* Li2AlGaI8 (C2): DFT (r2SCAN) shortest bond length from Li to its first coordination sphere 2.788 Å, longest Li bond length in the first coordination shell 2.792 Å
* ordered Cs0.4Li0.6I (C2/m): DFT (PBEsol) shortest bond length from Li to its first coordination sphere 2.696 Å, longest Li bond length in the first coordination shell 3.092 Å